DFT results

* Mo substituting for Ir at the Σ5 (310)[001] symmetric tilt grain boundary in CsCl-type IrAl, substituting on the most compressed Ir site, one solute atom per 0.85 nm²: r²SCAN (remark: not checked against measurements) energy of the segregated solute minus that of the solute on a substitutional site in bulk IrAl 0.88 eV